crystal; space group; system; method; remark; result
ZrSnS3Se; Pmn2_1; neutral native Sn interstitial (Sn_i), 24-atom cell; r2SCAN+D3(BJ); doubtful: the cells may differ in a second way, such as a distortion that only some of them made, so their differences needn't come from the stated change; largest displacement magnitude among host-lattice atoms 3.295 Å
SnSi4; Cm; B-for-Si substitution (BSi) (site 2 of 5), 1 in 24; SCAN; doubtful: it includes the strain energy of another functional's geometry; substitution energy 0.75 eV
LaPdIn; P31m; -; DFT-r2SCAN; -; "a 7.701 Å; unit cell dimension c 4.237 Å"
kotulskite (PdTe); -; (10-10) surface, 10.8 Å film; DFT-HSE06; doubtful: it includes the strain energy of another functional's geometry; γ_surf 0.40 J m-2
TiGeO4; P2_1/c; -; DFT-HSE06; -; computed lowest direct band-gap energy E_dir 3.146 eV
Ta2MoCo; P4/mmm; -; SG4; -; "density of states within about 0.2 eV of the Fermi energy 0.823 states/eV per atom; avg. Fermi velocity vF 3.343 10⁵ m/s"
Ti3Cr2Si3; P6_3/mcm; neutral interstitial H atom (H_i), 32-atom cell, from the pure elements; DFT-r2SCAN; -; ΔEf -0.53 eV
MnCo2Al; Fm-3m; -; DFT-PBEsol; -; "density of states within about 0.4 eV of the Fermi energy 0.710 states/eV per atom; spin polarisation near the Fermi level 68.58 %; largest single-site spin moment (m_max) 2.588 Bohr magnetons"